First-principles data

Calculations on As substituting for S (next to 5 Gd) in GdS2 [P21/c] (1 in 16) with DFT-r2SCAN (remark: doubtful: the run may have ended in a false, metastable or unconverged electronic or spin state) yield a calculated gap between filled and empty levels of 0.038 eV.
Calculations on a neutral native gallium interstitial in ordered In0.4Ga0.6N [I-4m2, no. 119] (50-atom cell) with DFT-HSE06 yield a calculated gap between filled and empty levels of 0.000 eV.
With DFT-PBEsol, we obtain for a substitutional phosphorus impurity at the nitrogen site (next to 4 Hf) in CuHf2LaN4 [Cmcm, no. 63] (1 in 16) a calculated gap between filled and empty levels of 0.098 eV and a calculated widest gap near the Fermi level of 0.319 eV.
With DFT-PBEsol, we obtain for a neutral aluminum vacancy (site 1 of 2) in Al2Ga5InSb8 [P1, no. 1] (32-atom cell) a calculated gap between filled and empty levels of 0.000 eV.
Calculations on the neutral copper interstitial in HfPt2S10Sn2 [P3m1, no. 156] (45-atom cell) with DFT (LDA) yield a calculated gap between filled and empty levels of 0.000 eV.
With DFT (LDA), we obtain for a neutral tungsten vacancy (next to 3 S and 3 Se) in SSeTe2W2 [P3m1, no. 156] (24-atom cell) a calculated gap between filled and empty levels of 0.000 eV.
With DFT-HSE06, we obtain for Zn substituting for Nb in B-Nb2O5 [C2/c] (1 in 8) a calculated gap between filled and empty levels of 2.212 eV, a net spin moment of the cell of 3 μB and a largest spin moment on one atom of 1.298 μB.
With N12, we obtain for a substitutional gallium impurity at the nickel site in C4N6Ni [P4_2/mnm, no. 136] (1 in 4) a calculated gap between filled and empty levels of 0.000 eV.